Simulation summary

We ran r2SCAN+rVV10 on tetrakis(tert-butoxo)hafnium adsorbed on a full inhibitor layer of butylphosphonic acid (bound by BuPO3H2 → PC4H10O3* + ½ H2; 5.4 per nm²) on clean W(110) surface (A = 1.48 nm² per cell) and found that its shortest hafnium–hydrogen distance, from the molecule to an inhibitor is 3.34 Å, its Δz of the precursor's Hf from the undisturbed layer's top heavy atom, positive above it is 2.9 Å and its net Bader charge on the adsorbed molecule is 0.02 e.